Computed values

Within HSE06, Ba$_{2}$InF$_{7}$ (space group P2$_{1}$/c, No. 14) is found to have a theoretical band-gap energy of 7.50 eV. Within HSE06, Tl$_{2}$VBr$_{4}$Cl$_{2}$ (space group C2/m, No. 12) is found to have a theoretical band-gap energy of 1.75 eV.